Calculated properties

At the PBEsol level, the (110) surface of MnCoAl2 (P4/mmm) (5.9 Å film) shows a density of states N(E) averaged over approximately E_F ± 0.2 eV of 0.889 states/eV per atom, a spin polarisation in the vicinity of the Fermi level of -21.91 % and a max. atomic spin moment m_s of 2.866 Bohr magnetons.
According to PBE, a (0 1 0)-oriented Ti2SiGe surface (C2/m) (5.5 Å slab) has a density of states N(E) averaged over approximately E_F ± 0.2 eV of 0.995 states/eV per atom.
At the PBE level, Ag3Al4 (R3m) shows a density of states N(E) averaged over approximately E_F ± 0.2 eV of 0.304 states/eV per atom.
According to r2SCAN, a (11-20)-oriented trigonal BaSi2 surface (P-3m1) (8.2 Å slab) has a density of states N(E) averaged over approximately E_F ± 0.2 eV of 0.359 states/eV per atom.
According to PBE, a slab cut parallel to the (100) plane of Al2Cu (t ≈ 9 Å, outermost Al atoms replaced with Co) has a density of states N(E) averaged over approximately E_F ± 0.2 eV of 0.684 states/eV per atom and a max. atomic spin moment m_s of 0.577 Bohr magnetons.
At the optB88-vdW level, Si2CGe (Pmn21) shows a density of states N(E) averaged over approximately E_F ± 0.2 eV of 0.176 states/eV per atom.
According to PBE, Ba2N (R-3m) has a density of states N(E) averaged over approximately E_F ± 0.2 eV of 0.644 states/eV per atom and a ⟨v_F⟩ of 2.772 10⁵ m/s.
According to PBE, alpha-WP2 has a density of states N(E) averaged over approximately E_F ± 0.2 eV of 0.274 states/eV per atom.
At the PBE level, the (110) surface of ScHfCu2 (P4/mmm) (6.8 Å film) shows a density of states N(E) averaged over approximately E_F ± 0.2 eV of 1.174 states/eV per atom.
According to PBE, a (10-10)-oriented PdAuSn2 surface (P-3m1) (7.3 Å slab) (remark: doubtful: the k-mesh, or the interpolation on it, may be too coarse) has a density of states N(E) averaged over approximately E_F ± 0.2 eV of 0.451 states/eV per atom.
At the r2SCAN level, the (110) surface of NiRu (P4/mmm) (7.2 Å film) shows a density of states N(E) averaged over approximately E_F ± 0.2 eV of 1.604 states/eV per atom.
At the PBEsol level, a (0 1 0)-oriented HfTiN2 surface (Pmmn) (8.7 Å slab) shows a density of states N(E) averaged over approximately E_F ± 0.2 eV of 0.419 states/eV per atom.
According to PBEsol, a slab cut parallel to the (11-20) plane of CoNiSi4 (roughly 9 Å in thickness, corresponding to a {110} face of the cubic parent) has a density of states N(E) averaged over approximately E_F ± 0.2 eV of 0.392 states/eV per atom.
At the PBEsol level, a (1 1 0)-oriented NaCl-type GdS surface (3.9 Å slab) (remark: not the ground state; doubtful) shows a density of states N(E) averaged over approximately E_F ± 0.2 eV of 2.276 states/eV per atom and a spin polarisation in the vicinity of the Fermi level of -32.63 %.
According to PBE, a (0 0 1)-oriented rock-salt HfC surface (Fm-3m) (16.1 Å slab) has a density of states N(E) averaged over approximately E_F ± 0.2 eV of 0.125 states/eV per atom.
At the PBE level, PdPt (P4/nmm) shows a density of states N(E) averaged over approximately E_F ± 0.2 eV of 1.846 states/eV per atom.